With r²SCAN, we obtain for tetragonal Hf₂AuIn (space group P4/mmm, no. 123) a principal component of the electric field gradient at the hafnium site of 12.2 ×10²¹ V/m², an EFG asymmetry (Hf) of 0.00, a magnitude of CQ(Hf) of 992 MHz, a highest ν_NQR(Hf) of 212 MHz, a principal component of the electric field gradient at the indium site of -13.9 ×10²¹ V/m² and an EFG asymmetry (In) of 0.00.
With r²SCAN, we obtain for tetragonal MnPd₁₄In (space group P4/mmm, no. 123) a principal component of the electric field gradient at the manganese site of -0.50 ×10²¹ V/m², an EFG asymmetry (Mn) of 0.00, a magnitude of CQ(Mn) of 3.95 MHz, a highest ν_NQR(Mn) of 1.19 MHz, a principal component of the electric field gradient at the indium site of -0.65 ×10²¹ V/m² and an EFG asymmetry (In) of 0.00.
With r²SCAN, we obtain for monoclinic AuRhS₂ (space group C2/c, no. 15) a principal component of the electric field gradient at the rhodium site of 8.22 ×10²¹ V/m², an EFG asymmetry (Rh) of 0.77, a principal component of the electric field gradient at the sulfur site of 4.18 ×10²¹ V/m², an EFG asymmetry (S) of 0.47, a magnitude of CQ(S) of 7.01 MHz and a highest ν_NQR(S) of 3.63 MHz.
Calculations on Nb3Co2Si (space group Fd-3m) with r²SCAN yield a principal component of the electric field gradient at the niobium site of -8.74 ×10²¹ V/m², an EFG asymmetry (Nb) of 0.61, a magnitude of CQ(Nb) of 67.6 MHz, a highest ν_NQR(Nb) of 10.9 MHz, a principal component of the electric field gradient at the cobalt site of 0.02 ×10²¹ V/m² and a principal component of the electric field gradient at the silicon site of -0.48 ×10²¹ V/m².
With r²SCAN, we obtain for Nb4Co2C (space group Fd-3m) a principal component of the electric field gradient at the cobalt site of 1.68 ×10²¹ V/m², an EFG asymmetry (Co) of 0.00, a magnitude of CQ(Co) of 17.1 MHz, a highest ν_NQR(Co) of 3.66 MHz, a principal component of the electric field gradient at the carbon site of -0.04 ×10²¹ V/m² and an EFG asymmetry (C) of 0.00.
With r²SCAN, we obtain for Zr4IrPd (space group P4/mcc) a principal component of the electric field gradient at the zirconium site of 8.67 ×10²¹ V/m², an EFG asymmetry (Zr) of 0.77, a magnitude of CQ(Zr) of 36.9 MHz, a highest ν_NQR(Zr) of 10.1 MHz, a principal component of the electric field gradient at the palladium site of -4.91 ×10²¹ V/m² and an EFG asymmetry (Pd) of 0.00.
Calculations on trigonal Ba₃CrPu₂O₉ (space group P3m1, no. 156) with r2SCAN+U yield a principal component of the electric field gradient at the chromium site of 0.083 ×10²¹ V/m², an EFG asymmetry (Cr) of 0.00, a magnitude of CQ(Cr) of 0.302 MHz and a highest ν_NQR(Cr) of 0.151 MHz.
Calculations on CsTlCuCl4 (space group P21/m) with r2SCAN+U+rVV10 yield a principal component of the electric field gradient at the copper site of -16.6 ×10²¹ V/m², an EFG asymmetry (Cu) of 0.46, a magnitude of CQ(Cu) of 88.5 MHz and a highest ν_NQR(Cu) of 45.7 MHz.
Calculations on cubic Ni₁₀GaB₃ (space group Fm3̄m, no. 225) with r²SCAN yield a principal component of the electric field gradient at the gallium site of 0.00 ×10²¹ V/m² and a principal component of the electric field gradient at the boron site of 0.03 ×10²¹ V/m².
Calculations on monoclinic Tl₅GaCl₆ (space group C2/m, no. 12) with r2SCAN+rVV10 yield a principal component of the electric field gradient at the gallium site of 0.86 ×10²¹ V/m², an EFG asymmetry (Ga) of 0.05, a magnitude of CQ(Ga) of 3.56 MHz and a highest ν_NQR(Ga) of 1.78 MHz.
Calculations on orthorhombic EuCd₂ (space group Imma, no. 74) with r²SCAN yield a principal component of the electric field gradient at the europium site of 2.18 ×10²¹ V/m², an EFG asymmetry (Eu) of 0.30, a magnitude of CQ(Eu) of 47.7 MHz, a highest ν_NQR(Eu) of 14.1 MHz, a principal component of the electric field gradient at the cadmium site of 8.22 ×10²¹ V/m² and an EFG asymmetry (Cd) of 0.31.
With r²SCAN, we obtain for tetragonal CrPt₉Ga₂ (space group P4/mmm, no. 123) a principal component of the electric field gradient at the gallium site of -0.01 ×10²¹ V/m².
Calculations on monoclinic Na₂BiAsSe₄ (space group P2/m, no. 10) with r2SCAN+rVV10 yield a principal component of the electric field gradient at the bismuth site of 3.03 ×10²¹ V/m², an EFG asymmetry (Bi) of 0.39, a magnitude of CQ(Bi) of 30.9 MHz, a highest ν_NQR(Bi) of 5.08 MHz, a principal component of the electric field gradient at the arsenic site of -1.08 ×10²¹ V/m² and an EFG asymmetry (As) of 0.05.
Calculations on tetragonal Sr₂Ni₃RhSb₄ (space group P4̄m2, no. 115) with r²SCAN yield a principal component of the electric field gradient at the strontium site of -0.67 ×10²¹ V/m², an EFG asymmetry (Sr) of 0.29, a magnitude of CQ(Sr) of 4.95 MHz, a highest ν_NQR(Sr) of 0.819 MHz, a principal component of the electric field gradient at the rhodium site of 0.51 ×10²¹ V/m² and an EFG asymmetry (Rh) of 0.00.
Calculations on monoclinic CdReO₄F (space group C2/m, no. 12) with r²SCAN yield a principal component of the electric field gradient at the cadmium site of -6.08 ×10²¹ V/m², an EFG asymmetry (Cd) of 0.44, a principal component of the electric field gradient at the rhenium site of 8.99 ×10²¹ V/m², an EFG asymmetry (Re) of 0.02, a magnitude of CQ(Re) of 422 MHz and a highest ν_NQR(Re) of 127 MHz.
Calculations on hexagonal Nb₄C₂BiS (space group P6̄m2, no. 187) with r²SCAN yield a principal component of the electric field gradient at the carbon site of 0.45 ×10²¹ V/m², an EFG asymmetry (C) of 0.00, a principal component of the electric field gradient at the bismuth site of -42.3 ×10²¹ V/m², an EFG asymmetry (Bi) of 0.00, a magnitude of CQ(Bi) of 432 MHz and a highest ν_NQR(Bi) of 71.9 MHz.
Calculations on tetragonal Y₂ScRh₅Si₂ (space group P4/mbm, no. 127) with r²SCAN yield a principal component of the electric field gradient at the silicon site of -1.21 ×10²¹ V/m² and an EFG asymmetry (Si) of 0.48.
Calculations on orthorhombic Sr₂Ni₂In (space group Cmmm, no. 65) with r²SCAN yield a principal component of the electric field gradient at the strontium site of -5.78 ×10²¹ V/m², an EFG asymmetry (Sr) of 0.83, a magnitude of CQ(Sr) of 42.6 MHz, a highest ν_NQR(Sr) of 6.69 MHz, a principal component of the electric field gradient at the nickel site of 1.13 ×10²¹ V/m² and an EFG asymmetry (Ni) of 0.66.
With r²SCAN, we obtain for monoclinic ordered Mg₀.₅Zn₀.₅Pd₂ (space group C2/m, no. 12) a principal component of the electric field gradient at the magnesium site of 0.15 ×10²¹ V/m², an EFG asymmetry (Mg) of 0.06, a magnitude of CQ(Mg) of 0.702 MHz, a highest ν_NQR(Mg) of 0.211 MHz, a principal component of the electric field gradient at the zinc site of -0.87 ×10²¹ V/m² and an EFG asymmetry (Zn) of 0.46.
With r²SCAN, we obtain for MgGa2S4 (space group I-4) a principal component of the electric field gradient at the magnesium site of 0.72 ×10²¹ V/m², an EFG asymmetry (Mg) of 0.00, a magnitude of CQ(Mg) of 3.48 MHz, a highest ν_NQR(Mg) of 1.04 MHz, a principal component of the electric field gradient at the sulfur site of -10.0 ×10²¹ V/m² and an EFG asymmetry (S) of 0.81.
With r²SCAN, we obtain for orthorhombic V₂Mn₃Ga₃ (space group Immm, no. 71) a principal component of the electric field gradient at the vanadium site of 1.84 ×10²¹ V/m², an EFG asymmetry (V) of 0.60, a magnitude of CQ(V) of 2.31 MHz and a highest ν_NQR(V) of 0.476 MHz.
Calculations on orthorhombic Sn₂(BF₄)F₃ (space group Pnma, no. 62) with r2SCAN+rVV10 yield a principal component of the electric field gradient at the boron site of -0.072 ×10²¹ V/m², an EFG asymmetry (B) of 0.38, a magnitude of CQ(B) of 0.071 MHz and a highest ν_NQR(B) of 0.036 MHz.
With r²SCAN, we obtain for orthorhombic Sc₄SnGeN (space group Cmcm, no. 63) a principal component of the electric field gradient at the tin site of -4.12 ×10²¹ V/m², an EFG asymmetry (Sn) of 0.19, a principal component of the electric field gradient at the germanium site of -3.29 ×10²¹ V/m², an EFG asymmetry (Ge) of 0.06, a magnitude of CQ(Ge) of 15.6 MHz and a highest ν_NQR(Ge) of 2.59 MHz.
Calculations on orthorhombic Ba₂AgF₈ (space group Immm, no. 71) with r²SCAN yield a principal component of the electric field gradient at the silver site of -17.8 ×10²¹ V/m², an EFG asymmetry (Ag) of 0.38, a principal component of the electric field gradient at the barium site of 0.104 ×10²¹ V/m², an EFG asymmetry (Ba) of 0.04, a magnitude of CQ(Ba) of 0.591 MHz and a highest ν_NQR(Ba) of 0.296 MHz.